Calculated properties

Ga2AlInAs3Sb (space group #8) by PBEsol → bulk modulus B 61 GPa
FeY<sub>2</sub>KO<sub>6</sub> (space group #148) by r2SCAN (remark: without LO-TO splitting) → highest Γ-point phonon frequency 689 cm^-1